Computed values

Calculations on intermetallic Pd3Be [#63] with r²SCAN + Boltzmann transport (remark: this method missed its lab check) yield an electrical resistivity due to phonon scattering at 295 K, current along a of 3.72 micro-ohm cm, a phonon-limited electrical resistivity along b at 295 K of 5.57 micro-ohm cm, an electron-phonon resistivity at 295 K along [001] of 7.69 micro-ohm cm and a phonon-limited electrical resistivity at 295 K, averaged over directions of 5.19 micro-ohm cm.
With PBEsol + Boltzmann transport, we obtain for Nb a phonon-limited electrical resistivity at 295 K of 15.8 micro-ohm cm and a phonon-limited electrical resistivity at 373 K of 20.2 micro-ohm cm.